DFT results

With rev-vdW-DF2, we obtain for the band of the bend of SiH bonded to three Si (8 modes per cell) at the reacting site after the step GeCl4(g) → GeCl3* + Cl* (at two bonded surface atoms (bare Si and bare Si)) on otherwise H-terminated Si(110) (1.3 nm² cell) (remark: the product may have lower forms) a harmonic wavenumber (intensity-weighted mean) of 608 cm-1.

Calculations on the Si-Si pair (Si(Hf)–Si(Hf)) in zircon-type hafnium orthosilicate (charge +2, spin 1, about C1 symmetry, nucleus: Si with 4 O at 1.60 to 1.68 Å, part of the defect, 3.99 Å from the atom with the most spin) with DD-PBE0 on HSE06 geometries (remark: the isotropic part lacks core polarization) yield an isotropic ²⁹Si hyperfine coupling a of 0.10 MHz and an axial ²⁹Si hyperfine coupling b (A∥ = a + 2b) of -0.18 MHz.

With DFT (r2SCAN), we obtain for polar Pca2₁ ZrO2 with cation-site Al and anion-site H fractions of 6.25% and 3.12% respectively (stress-free, one quasi-random Zr30Al2O62H2 cell) a mean static permittivity (at fixed strain) of 25.8, a static permittivity along the long axis a (at fixed strain) of 21.1, a static permittivity along b (at fixed strain) of 27.7 and a static permittivity along the polar axis c (at fixed strain) of 28.6.

Calculations on the band of the umbrella of CH3 bonded to Si (3 modes per cell) at the reacting site before the step O-SiMe3* + [AlMe2(OiPr)]2 → O-Al2Me3(OiPr)2* + SiMe4 (earlier: SiMe3(NMe2) binds at O-H and loses NMe2 as HNMe2) on alpha-cristobalite SiO2 (101) surface carrying 4.9 × 10¹⁴ single silanols/cm² (1.6 nm² cell) with rev-vdW-DF2 (remark: such values missed their lab check in r2SCAN+rVV10) yield a harmonic wavenumber (intensity-weighted mean) of 1243 cm-1.

With DFT (r2SCAN), we obtain for an H atom (neighbours Zn at 1.56 Å (which has 3 O); nearest O at 2.68 and 2.76 Å) at interstitial H (charge -1; as H on metal; nearest metals Zn at 1.6 Å, Ga at 2.6 Å, Zn at 2.7 Å, Zn at 3.0 Å and Ga at 3.0 Å) in amorphous Ga-Zn oxide (Ga:Zn = 1:5) (remark: such values missed their lab check, which had only other elements; a learned potential made the glass; usually not the lowest form at this charge; includes a lasting rearrangement of the glass) a quadrupole coupling C_Q of ²H of 0.065 MHz and a field-gradient asymmetry η of 0.07.

Calculations on one impact of a neutral 50 eV Ar atom on β-Si3N4(0001), 6.0 nm⁻² NH2 + 6.0 nm⁻² NH, + 5.3 nm⁻² HCl (incident along the normal, aimed at a point 0.1 Å from the highest Si atom, on a line that passes 1.22 Å from H 4.1 Å above the top and 0.33 Å from H 3.1 Å above the top, slab at 0 K) with r2SCAN molecular dynamics (remark: the total energy wasn't well conserved; one trajectory, not a mean) yield a kinetic energy of the atoms that stay (at the run's end, after 392 fs) of 13.63 eV, a gain in potential energy (at the run's end, after 392 fs) of 13.19 eV and an energy carried off by the damping that stands for the surrounding solid (at the run's end, after 392 fs) of 18.87 eV.

With detailed balance with unit sticking on optB88-vdW//rev-vdW-DF2, we obtain for NH3 adsorbate on D0₂₃-type ZrAl3(110), Al termination (remark: the same calculation in rev-vdW-DF2 missed its lab check on binding energies) a log10 of the desorption rate constant in s⁻¹ (200 °C) of 6.1, a log10 of the desorption rate constant in s⁻¹ (300 °C) of 7.6 and a log10 of the desorption rate constant in s⁻¹ (400 °C) of 8.6.

Calculations on vacancy-mediated migration of Ga in niobium mononitride (NbN) [P-6m2] (on Nb's site, paired with a vacancy of Nb) with PBEsol on r2SCAN geometries (remark: the same calculation in r2SCAN missed its lab check) yield an activation energy of diffusion at a fixed vacancy concentration of 2.39 eV.

Calculations on diffusion of the interstitial H along the coincidence interface of NiAl(110) with Si-terminated 3C-SiC(111) (matched at 10:14 surface cells, rotated by 10.9°, SiC strained by 1.4% and -0.6%) with RPBE (remark: the same calculation in r2SCAN missed its lab check; an idealized interface) yield a segregation energy from the same defect in bulk NiAl (negative if bound) of -0.57 eV.

Calculations on Ag migration by the interstitial mechanism in anatase TiO2 [I41/amd] (path: the lowest for long-range travel, charge +1) with DFT (r2SCAN) (remark: not checked against measurements) yield a migration barrier at a hydrostatic volume change of -1.5% of 0.921 eV, a migration barrier at a hydrostatic volume change of +1.5% of 0.733 eV, a migration barrier at -2% biaxial strain in the (001) plane of 0.709 eV, a migration barrier at +2% biaxial strain in the (001) plane of 0.860 eV, a migration barrier at -1% strain under uniaxial stress along [100] in the most favourable orientation of 0.700 eV and a migration barrier at +1% strain under uniaxial stress along [100] in the most favourable orientation of 0.732 eV.

With hybrid DFT (HSE06), we obtain for wurtzite-type GaN with strontium substituted on 4.17% and germanium on 4.17% of the cation sites (stress-free, one quasi-random Ga44Sr2Ge2N48 cell, single domain) (remark: not checked against measurements) a piezoelectric constant e33 of 0.75 C/m², a piezoelectric constant e31 of -0.38 C/m², a piezoelectric constant e15 of -0.31 C/m² and a piezoelectric constant e31,f of a clamped film of -0.59 C/m².

With PBEsol on HSE06 geometries, we obtain for the Si-As pair (Si(Ge)–As(Ge)) in rutile germania [P4_2/mnm] (charge 0, spin 1/2, about C2v symmetry, nucleus: Ge with 6 O at 1.87 to 1.92 Å, 2.93 Å from the atom with the most spin) (remark: this charge is never the stable one; the sign means little, as η is near 1) a quadrupole coupling eQVzz/h of ⁷³Ge of 16.2 MHz.

Calculations on an isolated Ir adatom on Zn(0001) with r2SCAN+rVV10 (remark: this method missed its lab check on metal adatoms; the adatom is metastable, as it's lower once it enters or rearranges the surface; the adatom is partly embedded, or the surface buckles under it) yield an adsorption energy from the free atom (negative if bound) of -5.238 eV.

With rev-vdW-DF2, we obtain for CHOH adsorbed on Rh(211) precovered with 2.8 CH2CHCH2 per nm² (1.07 nm² cell) a net Bader charge on the adsorbate of -0.15 e, a work function change on adsorption of 0.06 eV and a highest harmonic wavenumber of the adsorbate of 3166 cm-1.

With DFT (r2SCAN), we obtain for interstitial B in Ta4N5 [I4/m] (under 1 bar each of B2H6 and H2, if no compound forms) (remark: not checked against measurements) a log10 of the solubility in B atoms per host atom (100 °C) of -34.1, a log10 of the solubility in B atoms per host atom (400 °C) of -16.7 and a log10 of the solubility in B atoms per host atom (800 °C) of -8.6.

Calculations on the reaction La-O + HBr → La-Br + H-O of one molecule with one La-O bond in La2O3 (amorphous) (at one 2.46 Å bond picked as typical, with the attacked La bonded to 7 O, and the leaving O to 4 La at angles of 104°, 106° and 135° to the bond) with r2SCAN+rVV10 (remark: this method missed its lab check on reaction energies; a learned potential made the glass; other bonds change too; the search is unsure in glasses with a metal; the molecule falls apart with no barrier; the attacked bond doesn't fully break; includes a lasting rearrangement of the glass) yield a reaction energy (from the free gas and the empty glass, negative if favourable) of -1.23 eV.

Calculations on the ligand transfer F* + HCl → Cl* + HF, which hands Cl to a top Hf atom (originally bonded to 6 F) on (-111) HfF4 (1.78 nm² cell) with rev-vdW-DF2//r2SCAN+rVV10 (remark: r2SCAN+rVV10 missed its lab check on barriers; the barrier may be largely the molecule's release from another site) yield an activation barrier (from the adsorbed state) of 0.35 eV, a transition-state energy (relative to the separated reactants) of 0.02 eV and a reverse barrier (from the adsorbed products) of 0.07 eV.

Calculations on O_i near the SiO2/Si-strained Si0.75Ge0.25(001) interface (1.9 Å into the amorphous SiO2 from interface 1, bonded to 1 Ge + 2 Si at charge +1, bonded to 2 Si at charge -2) with TASK (remark: one site in one model; one charge is only metastable; the same calculation in HSE06 missed its lab check) yield a transition level above valence band of Si0.75Ge0.25 (0/-1) of 1.86 eV.

Calculations on the aqueous cleavage of the Hf-O bond of Hf(OH)3-OZr(OH)3 (a cluster model of doped or mixed HfO2) by water (3 further explicit waters, in pure water, hydrolysis) with ωB97M-V/SMD//B3LYP-D4 (remark: this method missed its lab check; includes the metal's uptake of water; the metal may hold too few waters; forms with a further bridge, which can be much lower, were left out) yield a Gibbs energy of the reactant complex relative to the separated reactants (25 °C) of -101.4 kJ/mol, a Gibbs energy of the transition state relative to the separated reactants (Hf-O breaks, 25 °C) of -46.6 kJ/mol and a Gibbs energy of the product complex relative to the separated reactants (25 °C) of -63.5 kJ/mol.

Calculations on Si-site Hg (Hg(Si)) in 4H-silicon carbide (4H polytype, charge -2, on the Si site with 4 C at 1.89 to 1.90 Å, atom: C with 3 Si at 1.80 to 1.81 Å and 1 Hg at 2.18 Å, 2.2 Å from the defect) with r2SCAN ΔSCF (remark: such values missed their lab check) yield a core-level C 1s binding-energy shift (relative to the same site in the perfect crystal) of -1.74 eV, a core-level C 1s binding-energy shift (relative to the mean over C's sites in the perfect crystal) of -1.72 eV, an initial-state part of the C 1s shift (relative to the same site in the perfect crystal) of -1.55 eV and a final-state (screening) part of the C 1s shift (relative to the same site in the perfect crystal) of -0.19 eV.

Calculations on an O atom (bonded to 1 O at 1.46 Å and 2 Hf at 2.25 to 2.26 Å; 0.0 Å from the defect's centre; 1.5 Å into the amorphous HfO2 from the interface) at an O dangling bond (backed by three Hf) (charge +1; 1.5 Å into the amorphous HfO2 from the interface) in a stack of HfO2 (amorphous) on WS2 (monolayer) with r2SCAN ΔSCF on HSE06+D3(BJ) geometries (remark: atoms' shifts narrowly missed their lab check; one small model of the interface; the defect has rebonded away from its first site) yield a core-level O 1s binding-energy shift (relative to the same atom without the defect) of 1.21 eV.

With r2SCAN on HSE06 geometries, we obtain for the vacancy-W pair (V(Hf)–W(Hf)) in ordered Hf0.5Zr0.5O2 [Pc] (polar orthorhombic phase, Hf and Zr in alternate (001) planes, charge -1, spin 1/2, about C1 symmetry, nucleus: O with 2 Zr at 2.15 to 2.28 Å, 2 Hf at 2.17 to 2.25 Å and 1 O at 2.23 Å, 2.23 Å from the atom with the most spin) (remark: this charge is never the stable one; in a test radical the isotropic part was over 25% off the all-electron value) an isotropic ¹⁷O hyperfine coupling a of -52.3 MHz and an axial ¹⁷O hyperfine coupling b (A∥ = a + 2b) of -28.1 MHz.

Calculations on the gas-phase dissociation YCl3(NMe3) → YCl3 + NMe3 with B2GP-PLYP-D3(BJ)//ωB97X-D3(BJ) (remark: not checked against measurements) yield a bond dissociation energy at 0 K of 1.87 eV.

With HSE06 on r2SCAN geometries, we obtain for a Ga atom (bonded to 4 O and 1 H; to 5 O without the defect; 1.89 Å from the defect) at an O vacancy holding one H (charge -1; as H on metal; the missing O was bonded to 3 Ga; nearest metals Ga at 1.9 Å, Ga at 2.0 Å, Ga at 2.2 Å, Ga at 3.0 Å and Ga at 3.2 Å) in a-Ga2O3 (remark: such values missed their lab check; a learned potential made the glass; metals trap two of the electrons) a quadrupole coupling C_Q of ⁷¹Ga of -19.5 MHz.

With HSE06 on r2SCAN+rVV10 geometries, we obtain for antipolar orthorhombic Pbca HfO2 with a gadolinium cation fraction of 12.5% and a compensating oxygen-vacancy concentration of 3.12% of O sites (clamped to the polar phase's (001) plane at -2% biaxial strain, in its own lowest orientation, one quasi-random Hf28Gd4O62 cell) (remark: not checked against measurements; 4f levels left out) a computed band gap (counting any defect levels) of 5.5 eV.

Calculations on CCH2CH2C(ads) on N-precovered Ir(111) with an N areal density of 3.9 × 10^14 cm⁻² (1.03 nm² cell) with optB88-vdW//rev-vdW-DF2 (remark: the same calculation in rev-vdW-DF2 missed its lab check on clean surfaces) yield a formation energy (against CH4(g) and H2(g)) of 3.55 eV and a change in adsorption energy from the clean surface (positive if weaker) of 0.78 eV.

Calculations on H on Se's site in zinc-blende ZnSe [F-43m] (charge +1, H relaxed off the site, no free-carrier scattering) with HSE06 (partly with r2SCAN force constants) + T-matrix and Boltzmann transport (remark: the same calculation in r2SCAN missed its lab check on dopants that give free carriers; the defect's scattering is probably a little low) yield a lattice thermal conductivity at 300 K (1e17 defects/cm³) of 17.5 W/(m K), a lattice thermal conductivity at 300 K (1e18 defects/cm³) of 17.3 W/(m K), a lattice thermal conductivity at 300 K (1e19 defects/cm³) of 15.6 W/(m K), a lattice thermal conductivity at 300 K (1e20 defects/cm³) of 9.43 W/(m K) and a lattice thermal conductivity at 300 K (1e21 defects/cm³) of 3.65 W/(m K).

Calculations on a Ga atom (bonded to 4 O; 3.99 Å from the defect) at interstitial H (charge -1; as H on metal; nearest metals In at 1.8 Å, In at 2.2 Å, Zn at 2.4 Å, Ga at 3.1 Å and Ga at 3.3 Å) in a-InGaZnO4 with HSE06 on r2SCAN geometries (remark: such values missed their lab check; a learned potential made the glass; usually not the lowest form at this charge; includes a lasting rearrangement of the glass) yield a quadrupole coupling C_Q of ⁷¹Ga of -18.6 MHz.

Calculations on an In atom (bonded to 5 O; 2.51 Å from the defect) (the higher in coupling of 2 such) at interstitial H (charge -1; as H on metal; nearest metals In at 1.9 Å, In at 2.5 Å, In at 2.5 Å, Zn at 2.5 Å and Ga at 2.7 Å) in In-Ga-Zn oxide (amorphous, 2:1:3 metal atomic ratio) with DFT (r2SCAN) (remark: such values missed their lab check, which had only other elements; a learned potential made the glass; usually not the lowest form at this charge) yield a quadrupole coupling C_Q of ¹¹⁵In of 175 MHz and a field-gradient asymmetry η of 0.63.

With r2SCAN+rVV10, we obtain for a wurtzite ZnO(0001) film sandwiched between Ti-terminated TiC(111) electrodes under short-circuit conditions (8 cation planes thick, rock-salt TiC strained to fit the film, single domain) (remark: not checked against measurements; the electrode is strained by up to 5.7%; an interface reacted; sensitive to the k-mesh; a band edge is near the Fermi level in r2SCAN+rVV10, so carriers may spill into the film) an out-of-plane electric field in the film (negative if it opposes the polarization) of 9.2 MV/cm.

With harmonic transition-state theory on r2SCAN+rVV10//rev-vdW-DF2, we obtain for the elementary step TiF4* + SiH3* → TiF3* + SiH3F* on Si/Ti-terminated Ti5Si3(0001) (remark: the same calculation in rev-vdW-DF2 missed its lab check on barriers; run without spin, with rev-vdW-DF2's change with spin added; the program warned about an electronic state; only an estimate, as no saddle converged) a log10 of the forward rate constant in s⁻¹ (200 °C, per site at unit coverages) of 4.0, a log10 of the forward rate constant in s⁻¹ (300 °C, per site at unit coverages) of 5.6, a log10 of the forward rate constant in s⁻¹ (400 °C, per site at unit coverages) of 6.7 and a log10 of the backward rate constant in s⁻¹ (300 °C, per site at unit coverages) of 3.9.

With r2SCAN+rVV10, we obtain for the band of the Hf-Cl stretch of Cl bonded to Hf (one mode per cell) at the reacting site after the step HfCl4 → HfCl3* + Cl* on GaN(10-10), clean surface (1.0 nm² cell) (remark: the product may have lower forms) a mean length of the stretching bonds of 2.307 Å and a Cartesian force constant between the bond's two atoms (along the bond) of 15.6 eV/Å².